formula, case, functional, remark, intrinsic-atomic-orbital (IAO) charge of F (ground state) [e]
Si(001) with an overlayer of SiO2 (model 3), added F atom (bonded to 1 Si at 1.62 Å; 2.2 Å into the Si from the interface) at a regular Si-Si bond with added 2 F (charge 0; 0.6 Å into the Si from the interface) in a stack, HSE06, one small model of the interface; atoms move off their sites, -0.55
a-SiO2/a-InGaZnO4 stack (model 2), added F atom (bonded to 1 Ga at 1.92 Å and 1 In at 2.24 Å with an angle of 125°; 1.6 Å into the amorphous InGaZnO4 from the interface) at an O vacancy with added 2 F (charge 0; 2.9 Å into the amorphous InGaZnO4 from the interface) in a stack, HSE06, one small model of the interface; includes a wider rearrangement of the stack, -0.54